Computed values

PBEsol+DMFT predicts that Ni2HoGe2 [I4/mmm] (remark: not the ground state) has a maximum dynamically screened moment of a d shell in the paramagnetic state of 0.087 μB, an instantaneous d-shell moment (maximum over sites) of 0.990 μB and a quasiparticle mass renormalization of 1.227. PBEsol+DMFT predicts that a neutral O-site vacancy (VO) (site 4 of 4) in Ti2Mg2CaO7 [Imm2] (24-atom supercell) has a maximum dynamically screened moment of a d shell in the paramagnetic state of 0.772 μB and an instantaneous d-shell moment (maximum over sites) of 1.408 μB. PBEsol+DMFT gives Mn2Fe4Ga2C [P4/mmm] a maximum dynamically screened moment of a d shell in the paramagnetic state of 2.168 μB and an instantaneous d-shell moment (maximum over sites) of 2.778 μB. PBEsol+DMFT gives MnMg3O4 [Pmmm] a maximum dynamically screened moment of a d shell in the paramagnetic state of 4.829 μB and an instantaneous d-shell moment (maximum over sites) of 4.846 μB. PBEsol+DMFT gives Zr replacing Ca (ZrCa) in FeCaPN [P4/nmm] (1 in every 8 substituted) a maximum dynamically screened moment of a d shell in the paramagnetic state of 0.238 μB and an instantaneous d-shell moment (maximum over sites) of 1.624 μB. PBEsol+DMFT predicts that Ag replacing Mn (AgMn) in WZn2MnO6 [R3] (1 in every 4 substituted) (remark: not the ground state) has a maximum dynamically screened moment of a d shell in the paramagnetic state of 4.762 μB and an instantaneous d-shell moment (maximum over sites) of 4.787 μB. PBEsol+DMFT gives a (100) thin film of NiCaCN (approximately 9 Å thick, indexed in the ordered unit cell, with Pb on the outermost Ca sites) a maximum dynamically screened moment of a d shell in the paramagnetic state of 0.011 μB, an instantaneous d-shell moment (maximum over sites) of 0.782 μB and a quasiparticle mass renormalization of 1.017. PBEsol+DMFT predicts that SnVTiTaS8 [P2/m] has a maximum dynamically screened moment of a d shell in the paramagnetic state of 1.738 μB, an instantaneous d-shell moment (maximum over sites) of 2.289 μB and a quasiparticle mass renormalization of 3.087. PBEsol+DMFT gives Co2RhIr3Ru4 [C2] a maximum dynamically screened moment of a d shell in the paramagnetic state of 0.491 μB, an instantaneous d-shell moment (maximum over sites) of 1.583 μB and a quasiparticle mass renormalization of 1.375. PBEsol+DMFT predicts that the (010) facet of Cr2MnAg2S6 [C2/m] (15.4 Å thick film) has a maximum dynamically screened moment of a d shell in the paramagnetic state of 3.274 μB and an instantaneous d-shell moment (maximum over sites) of 3.485 μB. PBEsol+DMFT gives Mg2MnRh3 [P4/mmm] a maximum dynamically screened moment of a d shell in the paramagnetic state of 3.618 μB and an instantaneous d-shell moment (maximum over sites) of 3.780 μB. PBEsol+DMFT predicts that Co replacing Cr (CoCr) in NbCrBa2O6 [Fm-3m] (1 in every 4 substituted) (remark: not the ground state) has a maximum dynamically screened moment of a d shell in the paramagnetic state of 3.761 μB and an instantaneous d-shell moment (maximum over sites) of 3.793 μB. PBEsol+DMFT predicts that a neutral Zr vacancy in CuMnZrS4 [Imma] (28-atom cell) has a maximum dynamically screened moment of a d shell in the paramagnetic state of 3.334 μB and an instantaneous d-shell moment (maximum over sites) of 3.553 μB. PBEsol+DMFT gives As replacing Se (AsSe) in RuBa2O2Se2 [C2/m] (As doping level: 12.5%) a maximum dynamically screened moment of a d shell in the paramagnetic state of 1.747 μB and an instantaneous d-shell moment (maximum over sites) of 2.150 μB. PBEsol+DMFT predicts that the (100) facet of Mn2YGeSi [I4mm] (5.8 Å thick film) has a maximum dynamically screened moment of a d shell in the paramagnetic state of 3.001 μB and an instantaneous d-shell moment (maximum over sites) of 3.257 μB. PBEsol+DMFT gives MnTi3C2As2 [P3m1] a maximum dynamically screened moment of a d shell in the paramagnetic state of 1.664 μB and an instantaneous d-shell moment (maximum over sites) of 2.444 μB. PBEsol+DMFT gives Ti2CuAl3 [P63/mmc] a maximum dynamically screened moment of a d shell in the paramagnetic state of 0.383 μB and an instantaneous d-shell moment (maximum over sites) of 1.687 μB. PBEsol+DMFT predicts that Sn4Co [Ccce] has a maximum dynamically screened moment of a d shell in the paramagnetic state of 0.089 μB, an instantaneous d-shell moment (maximum over sites) of 1.354 μB and a quasiparticle mass renormalization of 1.143. PBEsol+DMFT predicts that AuV6Si [Pm-3] has a maximum dynamically screened moment of a d shell in the paramagnetic state of 0.419 μB and an instantaneous d-shell moment (maximum over sites) of 1.929 μB. PBEsol+DMFT gives Sn2NiFeV2 [I-42d] a maximum dynamically screened moment of a d shell in the paramagnetic state of 0.093 μB and an instantaneous d-shell moment (maximum over sites) of 1.950 μB. PBEsol+DMFT predicts that CrPdAu2 [P4/mmm] has a maximum dynamically screened moment of a d shell in the paramagnetic state of 4.434 μB and an instantaneous d-shell moment (maximum over sites) of 4.505 μB. PBEsol+DMFT gives the (11-20) facet of MnKSbI6 [P312] (7.6 Å thick film) a maximum dynamically screened moment of a d shell in the paramagnetic state of 4.862 μB and an instantaneous d-shell moment (maximum over sites) of 4.876 μB. PBEsol+DMFT predicts that Ta7NbC8 [R-3m] has a maximum dynamically screened moment of a d shell in the paramagnetic state of 0.078 μB and an instantaneous d-shell moment (maximum over sites) of 1.657 μB. PBEsol+DMFT gives the (100) facet of Ti2HfO [Cmmm] (6.9 Å thick film) a maximum dynamically screened moment of a d shell in the paramagnetic state of 0.322 μB, an instantaneous d-shell moment (maximum over sites) of 1.614 μB and a quasiparticle mass renormalization of 1.256. PBEsol+DMFT gives Co replacing Ta (CoTa) in LiNbO3-type lithium tantalate (1 in every 8 substituted) a maximum dynamically screened moment of a d shell in the paramagnetic state of 1.871 μB and an instantaneous d-shell moment (maximum over sites) of 2.270 μB. PBEsol+DMFT predicts that Co2PtPdGe2 [P4mm] has a maximum dynamically screened moment of a d shell in the paramagnetic state of 0.469 μB and an instantaneous d-shell moment (maximum over sites) of 1.448 μB. PBEsol+DMFT predicts that a neutral C-site vacancy (VC) (next to 1 Cr and 5 Ta) in CrTa5C6 [P-1] (36-atom supercell) has a maximum dynamically screened moment of a d shell in the paramagnetic state of 1.659 μB and an instantaneous d-shell moment (maximum over sites) of 2.413 μB. PBEsol+DMFT predicts that the (0001) surface of Fe2CoNi2 [R-3m] (10.1 Å film) has a maximum dynamically screened moment of a d shell in the paramagnetic state of 2.015 μB and an instantaneous d-shell moment (maximum over sites) of 2.475 μB. PBEsol+DMFT gives Nb substituting for Sc (12-fold site) in Sc6Sn2Si [P31m] (1 in 18) a maximum dynamically screened moment of a d shell in the paramagnetic state of 0.283 μB and an instantaneous d-shell moment (maximum over sites) of 1.815 μB. PBEsol+DMFT gives Mo replacing Mg (MoMg) in chalcopyrite magnesium silicon phosphide (Mo doping level: 6.25%) a maximum dynamically screened moment of a d shell in the paramagnetic state of 0.158 μB and an instantaneous d-shell moment (maximum over sites) of 1.528 μB. PBEsol+DMFT predicts that the (110) facet of PdCoLaP2 [P4/nmm] (4.1 Å thick film) has a maximum dynamically screened moment of a d shell in the paramagnetic state of 0.125 μB, an instantaneous d-shell moment (maximum over sites) of 1.443 μB and a quasiparticle mass renormalization of 1.135. PBEsol+DMFT predicts that a neutral Ti-on-Al antisite in CuAlTiS4 [Imma] (28-atom cell) has a maximum dynamically screened moment of a d shell in the paramagnetic state of 0.186 μB and an instantaneous d-shell moment (maximum over sites) of 1.462 μB.